Computed values

[rev-vdW-DF2] Ca2AuB (No. 160), keeping the Ca2IrB lattice: DOS within ~0.2 eV of EF = 0.756 states/eV per atom
[DFT (PBEsol)] Ga3Al2N4P (No. 160): DOS within ~0.2 eV of EF = 0.066 states/eV per atom
[r2SCAN+D4] InAl3Sb4 (Pmm2): mean atomic volume = 30.4 Å3/atom
[HSE06 hybrid DFT] RuNiGaMg (No. 47): incompressibility = 158 GPa